Computed values

bare InP(110), N atom (in NH2; bonded to 2 H, and to In of the surface) of the adsorbed product of the step NH3 → NH2* + H* (NH3 dissociates at a bond to H), coverage 0.68 per nm²
functional: r2SCAN+rVV10
remark: the product may have lower forms
interatomic distance between bonded N and H atoms: 1.02 Å
d(N–In_surf): 2.07 Å
vertical offset Δz from the highest non-H atom of the pre-adsorption surface: 1.6 Å

β-Si3N4(0001) with 6.0 NH2 and 6.0 NH per nm², N atom (in C8H21N3Ta; bonded to 2 H and Ta) of the adsorbed product of the step N-Ta(NtBu)(NEt2)2* + NH3 → N-Ta(NtBu)(NH2)(NEt2)* + HNEt2 (earlier: Ta(NtBu)(NEt2)3 binds at N-H and loses NEt2 as HNEt2), coverage 0.67 per nm²
functional: r2SCAN+rVV10
remark: the product may have lower forms
interatomic distance between bonded N and H atoms: 1.01 Å
interatomic distance between bonded N and Ta atoms: 1.99 Å
vertical offset Δz from the highest non-H atom of the pre-adsorption surface: 3.0 Å

amorphous Si2N2O terminated with 1.7 NH2, 3.4 OH and 3.4 NH per nm², surface N atom (bonded to 2 H and Si, and to Zr of the adsorbate; level with the adsorbate-free surface's top heavy atom; one of 2 alike) beside intact adsorbed ZrCl4, coverage 0.85 × 10¹⁴ cm⁻²
functional: r2SCAN+rVV10
remark: one small patch, and a learned potential made the glass; the surface is metastable, as it has a lower form
interatomic distance between bonded N and H atoms: 1.02 Å
interatomic distance between bonded N and Si atoms: 1.76 Å
surface–adsorbate N–Zr bond length: 2.50 Å

uncovered (111) face of copper, N atom (in a molecule with no bond to the surface; bonded to H and 2 C) of intact adsorbed pyrrole, coverage 1.14 × 10¹⁴ cm⁻²
functional: r2SCAN+rVV10
interatomic distance between bonded N and H atoms: 1.01 Å
interatomic distance between bonded N and C atoms: 1.37 Å
vertical offset Δz from the highest non-H atom of the pre-adsorption surface: 2.8 Å

clean GaAs(110) surface, N atom (bonded to 2 H and N) of intact adsorbed N2H4, coverage 0.74 × 10¹⁴ cm⁻²
functional: r2SCAN+rVV10
interatomic distance between bonded N and H atoms: 1.02 Å
d(N–N): 1.44 Å
vertical offset Δz from the highest non-H atom of the pre-adsorption surface: 2.4 Å

hydroxyl-terminated α-Al2O3(0001) at a bridging OH coverage of 15.3 nm⁻², N atom (in a molecule with no bond to the surface; bonded to H, N and C; donating an H bond to O) of intact adsorbed benzotriazole, coverage 0.73 × 10¹⁴ cm⁻²
functional: r2SCAN+rVV10
interatomic distance between bonded N and H atoms: 1.03 Å
d(N–N): 1.35 Å
interatomic distance between bonded N and C atoms: 1.36 Å
H···O hydrogen-bond length (as donor): 1.89 Å
vertical offset Δz from the highest non-H atom of the pre-adsorption surface: 2.5 Å